{"compound": "Au5Sn", "space_group": "R32", "method": "HSE", "remark": "without LO-TO splitting", "maximum zone-center phonon frequency (no LO-TO splitting) [cm^-1]": 131}
{"compound": "Ba4BiAsO8", "space_group": "Cmmm", "method": "rev-vdW-DF2", "directionally averaged hole effective mass (harmonic mean) [mₑ]": 1.224}
{"compound": "tetragonal CuNaFrPo₂", "space_group": "I-4m2", "method": "r²SCAN", "density of states within about 0.2 eV of the Fermi energy [states/eV per atom]": 0.639}
{"compound": "trigonal WNb₂", "space_group": "P-3m1", "method": "AM05", "calculated energy gap [eV]": 0.00}
{"compound": "monoclinic GaHf₂O", "space_group": "Cm", "method": "HSE", "density of states within about 0.4 eV of the Fermi energy [states/eV per atom]": 0.460}
{"compound": "orthorhombic NiIrMnMo", "space_group": "Pmmm", "method": "MACE-MPA-0 (machine-learned potential)", "lowest optical phonon frequency at Γ (imaginary shown as negative) [cm^-1]": 125.8}
{"compound": "rhombohedral ordered Ge₀.₃Si₀.₇", "space_group": "R3m", "method": "GGA-PBEsol", "volume [A^3/atom]": 20.8}
{"compound": "monoclinic In₂Ir", "space_group": "C2/m", "system": "+4.5% biaxial strain parallel to (001), zero out-of-plane strain", "method": "MACE-MPA-0 (machine-learned potential)", "remark": "without LO-TO splitting", "maximum zone-center phonon frequency (no LO-TO splitting) [cm^-1]": 136}
{"compound": "tetragonal YVO₄ (yttrium vanadate)", "space_group": "I4₁/amd", "method": "DFT-LDA", "remark": "doubtful: it includes the strain energy of another functional's geometry", "ΔHf [eV/atom]": -3.36}
{"compound": "trigonal GeBiSe₃", "space_group": "P-31m", "method": "rVV10", "ΔHf [eV/atom]": -0.31}
{"compound": "InGa3P3Sb", "space_group": "P3m1", "system": "-1.6% biaxial strain in the (11-20) plane", "method": "r²SCAN", "strain component in the direction normal to (11-20) [%]": 1.155}
{"compound": "monoclinic AlGa₄As₃N₂", "space_group": "C2", "method": "DFT-LDA", "effective mass of electrons [mₑ]": 0.07}